According to r2SCAN+rVV10, tetragonal-phase ZrO₂ with space group P42/nmc (epitaxially strained to the (001) plane of the polar phase at -2% biaxial strain, in its own lowest-energy orientation) has a mean Born effective charge on Zr atoms of 5.48 e and a mean Born effective charge on O atoms of -2.74 e.